Computed values

Within PET-OMAD-S (machine-learned potential), MgIr2O4 (Fd-3m) (+1% biaxial strain in the (001) plane) is found to have a volume per atom of 12 Å³ per atom.
Within DFT (LDA), hexagonal NbWS4 (P-6m2, No. 187) is found to have a near-Fermi-level density of states (DOS, window half-width ≈ 0.2 eV) of 0.424 states/eV per atom.